Compound & Symmetry & System & Method & Formation energy [eV/atom] \\
\hline
RuLu₂O₆ & #7 & - & r²SCAN & -2.55 \\
HfMo2Mn & C2 & - & r²SCAN & -0.08 \\
YBiIn2O6 & Ibca & - & r2SCAN+rVV10 & -2.20 \\
AlMn₄Ti₃H & #47 & - & GGA-PBEsol & -0.26 \\
GeTeS & #122 & - & r2SCAN+rVV10 & -0.16 \\
AlTaCu₂ & #8 & non-spin-polarized & r²SCAN & -0.19 \\
Sc₃NiO₆ & #14 & - & r2SCAN+U & -3.11 \\
CoCuF₃ & #31 & - & r2SCAN+U & -1.86 \\